Computed values

formula & system & method & result \\
\hline
intermediate formed during Cl⁻-induced Al–O scission of the Al$_2$O$_3$ model cluster Al(OH)$_2$(H$_2$O)-OAl(OH)$_2$(H$_2$O) in water & 3 further explicit waters, etchant at 1 mol/L, a path on which the metal first binds the new group; at this point: with the bond whole and a new group other than water on the metal & ωB97M-V/SMD//B3LYP-D4 & Al(central)–O(leaving) Wiberg index 0.46; intrinsic atomic orbital partial charge on the central aluminum atom 1.40 e; IAO charge on the leaving O -0.93 e; WBI(Al–Cl, new bond) 0.78 \\
first transition state in the aqueous cleavage of the Al-O bond of Al(OH)2(H2O)-OAl(OH)2(H2O) (a cluster model of Al2O3) by oxalic acid & 3 further explicit waters, etchant at 1 mol/L, a path on which the metal first binds the new group; at this point: Al-O forms and 2 H transfers & ωB97M-V/SMD//B3LYP-D4 & Al(central)–O(leaving) Wiberg index 0.40; intrinsic atomic orbital partial charge on the central aluminum atom 1.53 e; IAO charge on the leaving O -0.88 e; WBI(Al–O, forming) 0.27 \\